Calculated properties

Compound; System; Method; Remark; Quadrupole coupling C_Q of ¹⁷O [MHz]; Field-gradient asymmetry η
low-density a-InGaZnO4 model with ρ = 5.24 g·cm⁻³; "O atom (bonded to 2 Ga and 1 Zn; 3.43 Å from the defect) at an O vacancy (charge +2; the missing O was bonded to 2 Ga and 1 Zn; nearest metals Ga at 2.3 Å, Ga at 2.8 Å, Zn at 3.4 Å and In at 4.0 Å)"; DFT (r2SCAN); "such values missed their lab check; a learned potential made the glass"; 3.84; 0.75